Simulation summary

r2SCAN gives a Zn atom (bonded to 4 O; 3.42 Å from the defect) at interstitial H (charge +1; as a hydroxyl; nearest metals In at 2.6 Å, In at 2.7 Å, Ga at 3.0 Å, Ga at 3.0 Å and Zn at 3.4 Å) in amorphous InGaZnO4 (remark: not checked against measurements; a learned potential made the glass; without the cell's charged background, about 0.2 eV higher per unit of positive charge; with the core hole its sign may differ) an initial-state chemical shift of the Zn 1s binding energy from its mean in the defect-free film of -0.05 eV and an initial-state Zn 1s core-level shift (CLS) from the same atom's binding energy in the pristine structure of 0.05 eV.

transition-state theory on rev-vdW-DF2//r²SCAN+rVV10 (no better than guessing on published processes) gives the initial uptake of HfCl4 with no inhibitor on bare Cu(111) versus amorphous Al2O3 with 7.2 F per nm² (precursor supplied at 10 Pa) (remark: this method missed its lab check on sticking probabilities; first steps on ideal surfaces, not a film's selectivity; one patch of a glass that a learned potential made; the limits are for a further step that takes 1 s or no time; the slab has a lower form; this approach missed its lab check on selectivity) a lower limit of log10 of the uptake rate on Cu(111) over that on fluorinated Al2O3 (150 °C) of -8.8, a lower limit of log10 of the uptake rate on Cu(111) over that on fluorinated Al2O3 (250 °C) of -10.2, a lower limit of log10 of the uptake rate on Cu(111) over that on fluorinated Al2O3 (350 °C) of -11.1, a upper limit of log10 of the uptake rate on Cu(111) over that on fluorinated Al2O3 (150 °C) of 2.1, a upper limit of log10 of the uptake rate on Cu(111) over that on fluorinated Al2O3 (250 °C) of 5.1 and a upper limit of log10 of the uptake rate on Cu(111) over that on fluorinated Al2O3 (350 °C) of 7.1.